DFT results

tetragonal MoSi2(101) deposited on CdSb-type ZnAs(001); r2SCAN+rVV10 (remark: this method failed a lab check: work of separation); work of separation: 1.65 J/m²
Rh(001) on HfSiO4(101) (zircon structure); r2SCAN+rVV10 (remark: this method failed a lab check: a work of adhesion's change between two substrates); work of separation: 1.87 J/m²; work of adhesion (at most twice the metal's surface energy): 1.87 J/m²; contact angle: 113 degrees
monoclinic InGa3N4(010) [wurtzite (11-20)] deposited on hexagonal InN(10-10); r2SCAN+rVV10; work of separation: 1.84 J/m²; shortest distance across: 1.57 Å; interface dipole: -0.04 eV
TiAl-terminated Ti3AlC(111) (antiperovskite type)/Cr(110) interface; r2SCAN+rVV10; work of separation: 4.44 J/m²; work of adhesion (at most twice the metal's surface energy): 4.44 J/m²; contact angle: 65 degrees; spacing: 2.24 Å
cubic SrTl(111) deposited on hexagonal V2AlC(0001); r2SCAN+rVV10; work of separation: 2.69 J/m²; shortest distance across: 2.86 Å; contact potential: -1.38 eV
W(110) on Al2O3(11−20) (corundum structure); r2SCAN+rVV10 (remark: this method failed a lab check: a work of adhesion's change between two substrates); work of separation: 2.09 J/m²; work of adhesion (at most twice the metal's surface energy): 2.09 J/m²; contact angle: 118 degrees
tetragonal PbTiO3(210) deposited on MoSi2-type OsAl2(110); r2SCAN+rVV10; work of separation: 1.52 J/m²; shortest distance across: 1.85 Å; interface dipole: -0.54 eV
TaN(11−20) (ε-TaN structure)/K(110) interface; r2SCAN+rVV10; work of separation: 1.02 J/m²; work of adhesion (at most twice the metal's surface energy): 0.26 J/m²; contact angle: 0 degrees; spacing: 2.48 Å
Pnnm CuSe2(010) on Cm ScAl3N4(010) [wurtzite (11-20)]; r2SCAN+rVV10 (remark: this method failed a lab check: work of separation); work of separation: 0.77 J/m²
fcc Co(100) deposited on cubic ScS(100); r2SCAN+rVV10; work of separation: 1.95 J/m²; shortest distance across: 2.21 Å; contact potential: 1.73 eV
rhombohedral Ba3As2O8(0001) deposited on λ-LaBO3(011); r2SCAN+rVV10; work of separation: 1.08 J/m²; shortest distance across: 2.46 Å; interface dipole: -0.19 eV
WB(112) (α-MoB type)/Cu(001) interface; r2SCAN+rVV10; work of separation: 3.64 J/m²; work of adhesion (at most twice the metal's surface energy): 3.64 J/m²; contact angle: 37 degrees; spacing: 1.61 Å